Simulation summary

At the PBE level, monoclinic B1 N2 Sc1 in C2/m shows a mean atomic volume of 9.4 A^3/atom.

According to PET-OMat-S (machine-learned potential), the (010) surface plane of orthorhombic ordered In₀.₄Ga₀.₆P₀.₄As₀.₆ in Imm2 (6.1 Å thick layer) has a surface energy γ of 0.59 J/m2.

At the PBE+D3(BJ) level, the neutral W_{Nb} defect in hexagonal Nb1 S2 Se2 W1 in P-6m2 (24-atom supercell) (remark: doubtful) shows a near-Fermi-level density of states (DOS, window half-width ≈ 0.4 eV) of 0.319 states/eV per atom.

According to r2SCAN+D3(BJ), the neutral V_{Mo} defect (site 1 of 3) in monoclinic ordered W₀.₂₅Mo₀.₇₅S₀.₅Se₁.₅ in Cm (24-atom cell, chemical potentials of the pure elements) has a ΔE_f of 5.61 eV.